PET-OMat-S+D3(BJ) (machine-learned potential) predicts that triclinic V3TaO10 (P1) has a transverse sound velocity vt of the polycrystalline aggregate of 3.552 km s⁻¹ and a θD from elastic constants of 530.2 K.
DFT-PBEsol predicts that GdAgGa2Al (I-4m2) has a transverse sound velocity vt of the polycrystalline aggregate of 2.685 km s⁻¹ and a θD from elastic constants of 333.9 K.
Stillinger-Weber (force field) gives monoclinic HgCdZn2S3Se (Pm) a transverse sound velocity vt of the polycrystalline aggregate of 2.378 km s⁻¹ and a θD from elastic constants of 277.9 K.
SevenNet-l3i5 (machine-learned potential) gives tetragonal PbSnZn2Sb4 (I-4) a transverse sound velocity vt of the polycrystalline aggregate of 1.264 km s⁻¹ and a θD from elastic constants of 132.0 K.
DFT-PBEsol predicts that tetragonal Al2BP2As (I-4m2) has a transverse sound velocity vt of the polycrystalline aggregate of 4.144 km s⁻¹ and a θD from elastic constants of 524.0 K.
DFT (LDA) gives trigonal BiSn3SbSe6 (P312) a transverse sound velocity vt of the polycrystalline aggregate of 1.798 km s⁻¹ and a θD from elastic constants of 197.9 K.
DFT-PBEsol predicts that orthorhombic BaO3 (Aea2) has a transverse sound velocity vt of the polycrystalline aggregate of 1.942 km s⁻¹ and a θD from elastic constants of 256.1 K.
PET-OMat-S (machine-learned potential) predicts that Zn2Ga2Sn2Bi5Sb (C2) has a transverse sound velocity vt of the polycrystalline aggregate of 1.557 km s⁻¹ and a θD from elastic constants of 158.4 K.
Stillinger-Weber (force field) gives CdHgZn2Te4 (Cm) a transverse sound velocity vt of the polycrystalline aggregate of 1.703 km s⁻¹ and a θD from elastic constants of 180.9 K.
DFT-PBEsol gives monoclinic Zn2CdBeS4 (Cm) a transverse sound velocity vt of the polycrystalline aggregate of 2.792 km s⁻¹ and a θD from elastic constants of 348.0 K.
SevenNet-l3i5 (machine-learned potential) predicts that orthorhombic AuRbSeS (Pmc21) has a transverse sound velocity vt of the polycrystalline aggregate of 1.094 km s⁻¹ and a θD from elastic constants of 119.1 K.
DFT-PBEsol predicts that cubic PtRu3 (Pm-3m) has a transverse sound velocity vt of the polycrystalline aggregate of 3.721 km s⁻¹ and a θD from elastic constants of 513.4 K.